FeCo2Ni (space group I-4m2, tetragonal) was studied in HSE12, where its net magnetization equals 1.97 μB per atom. HfFeMg4 (space group F-43m, cubic) was studied in mBEEF (remark: not the ground state), where its net magnetization equals 0.10 μB per atom. lead manganese tungstate (Pb2MnWO6) (space group P21/c, monoclinic) was studied in PBEsol (remark: not the ground state), where its net magnetization equals 0.50 μB per atom. NpCuS2 (space group P21/c, monoclinic) was studied in OFR2, where its net magnetization equals 1.00 μB per atom. SrCu2BiF8 (space group P-1, triclinic) was studied in HSE06, where its net magnetization equals 0.08 μB per atom. Within LDA, ZrMnGe (space group I4/mmm, tetragonal) (+0.75% uniaxial strain along [001]) is found to have a net magnetization of 0.39 μB per atom. Within BEEF-vdW, FeAu2In (space group Pmmm, orthorhombic) (+3% uniaxial strain along [100], other dimensions held) is found to have a net magnetization of 0.00 μB per atom. Within MGGAC, β-MnNi is found to have a net magnetization of 2.43 μB per atom.